Calculated properties

compound  symmetry  theory  remark  energy relative to the P4/nmm ordering [meV/atom]
Ag2IBr  Imma  LDA  doubtful: it includes the strain energy of another functional's geometry  -2.874
PdAu  I4/mmm  WC  doubtful: it includes the strain energy of another functional's geometry  -17.11
TiBrCl  Imma  LDA+U  doubtful: it includes the strain energy of another functional's geometry  -2.382
ordered Sn<sub>0.5</sub>Ge<sub>0.5</sub>O  I4mm  HSE06  doubtful: it includes the strain energy of another functional's geometry  -2.386